Calculations on F-43m BN(110) on Pbcn Rh2O3(100), fit 2 with r²SCAN+rVV10 with HSE06 band edges yield a hole barrier from BN into Rh2O3 of -0.645 eV and an electron barrier from Rh2O3 into BN of 2.58 eV.